First-principles data

| crystal | system | functional | remark | result |
|---|---|---|---|---|
| clean (0001) face of Al₂O₃ in the alpha phase | C atom (bonded to 3 H and C, and to Al of the surface) of intact adsorbed GaEt3, surface coverage 0.73 nm⁻² | r²SCAN ΔSCF on r²SCAN+rVV10 geometries | not checked against measurements; at best metastable, as a reacted form is lower | core-level C 1s binding-energy shift (relative to C bonded to 3 H and C in gaseous GaEt3) 0.46 eV; initial-state part of the C 1s shift (relative to C bonded to 3 H and C in gaseous GaEt3) 1.56 eV; final-state (screening) part of the C 1s shift (relative to C bonded to 3 H and C in gaseous GaEt3) -1.10 eV |
| Si(111), with one H on each top Si atom | C atom (in C2H5O2; bonded to 3 H and C) of reacted acetic acid (turned into C2H5O2 (with H from the slab, on Si)), coverage 0.87 per nm² | PBEsol ΔSCF on r²SCAN+rVV10 geometries | not checked against measurements; other products may be lower | core-level C 1s binding-energy shift (relative to C bonded to 3 H and C in gaseous AcOH) -1.53 eV |
| uncovered (110) face of molybdenum | C atom (bonded to 2 H, C and Si) of intact adsorbed Si(nPr)Cl3, surface coverage 0.89 nm⁻² | RPBE ΔSCF on r²SCAN+rVV10 geometries | not checked against measurements; at best metastable, as a reacted form is lower | core-level C 1s binding-energy shift (relative to C bonded to 2 H, C and Si in gaseous Si(nPr)Cl3, after adding the adsorbate-free surface's work function) -1.27 eV |
| hydroxylated m-HfO₂(1̄11) slab with 2.3 singly coordinated and 2.3 bridge-bonded OH groups per nm² of surface | C atom (in C12H15HfO; bonded to 3 C and Hf; one of 2 alike) of the adsorbed product of the step O-Hf(MeCp)2(OMe)* + H2O → O-Hf(MeCp)2(OH)* + MeOH (earlier: Hf(MeCp)2Me(OMe) binds at O-H and loses Me as CH4), surface coverage 0.76 nm⁻² | r²SCAN ΔSCF on r²SCAN+rVV10 geometries | not checked against measurements; the product may have lower forms | core-level C 1s binding-energy shift (relative to C bonded to 3 C and Hf in gaseous Hf(MeCp)2Me(OMe)) -0.10 eV; initial-state part of the C 1s shift (relative to C bonded to 3 C and Hf in gaseous Hf(MeCp)2Me(OMe)) 0.77 eV; final-state (screening) part of the C 1s shift (relative to C bonded to 3 C and Hf in gaseous Hf(MeCp)2Me(OMe)) -0.87 eV |
| a-SiO₂ (4.1 Si-CH₃/nm²) | C atom (in C7H6O; bonded to 3 C) of reacted benzaldehyde (turned into C8H9O (with CH3 from the slab, on Si)), surface coverage 0.69 nm⁻² | PBEsol ΔSCF on r²SCAN+rVV10 geometries | not checked against measurements; one small patch, and a learned potential made the glass; other products may be lower | core-level C 1s binding-energy shift (relative to C bonded to 3 C in gaseous benzaldehyde) -1.61 eV |
| O-precovered Ru(0001) (0.25 ML, hcp sites, 2×2) | C atom (bonded to 3 H and C) of intact adsorbed BuSH, surface coverage 0.99 nm⁻² | PBEsol ΔSCF on r²SCAN+rVV10 geometries | not checked against measurements | core-level C 1s binding-energy shift (relative to C bonded to 3 H and C in gaseous BuSH, after adding the adsorbate-free surface's work function) -1.18 eV |
| bare C54-TiSi2(001) | C atom (bonded to 2 H, N and C; one of 4 alike) of intact adsorbed SiH2(NEt2)2, coverage 0.64 per nm² | r²SCAN ΔSCF on r²SCAN+rVV10 geometries | not checked against measurements; the thin slab distorts; the surface is metastable, as it has a lower form; partly dissociated, with a bond stretched by over 18% | core-level C 1s binding-energy shift (relative to C bonded to 2 H, N and C in gaseous SiH2(NEt2)2, after adding the adsorbate-free surface's work function) -1.79 eV; initial-state part of the C 1s shift (relative to C bonded to 2 H, N and C in gaseous SiH2(NEt2)2, after adding the adsorbate-free surface's work function) 0.25 eV; final-state (screening) part of the C 1s shift (relative to C bonded to 2 H, N and C in gaseous SiH2(NEt2)2, after adding the adsorbate-free surface's work function) -2.04 eV |
| bare AlN(101̄0) surface | C atom (in C3H9Si; bonded to 3 H and Si; one of 2 alike) of reacted SiMe4 (split into C3H9Si (on Al and N) and CH3 (on Al)), surface coverage 1.08 nm⁻² | PBEsol ΔSCF on r²SCAN+rVV10 geometries | not checked against measurements; other products may be lower | core-level C 1s binding-energy shift (relative to C bonded to 3 H and Si in gaseous SiMe4) -0.76 eV |